DFT results

With PBE+D3(BJ), we obtain for a Sb substitutional on Se (site 1 of 2) in Mo₂SSe₂Te [#164] (1 in 12) a unit-cell edge length a of 3.296 Å, a lattice parameter c of 25.68 Å, a ⟨dNN⟩ (dopant site, 3-fold coordination) of 2.739 Å and a per-atom volume change ΔV/V0 of 0.100 %.
Calculations on the neutral B interstitial in FeCoNi [#44] (27-atom cell) with LDA yield a largest atomic shift in the host crystal of 0.157 Å.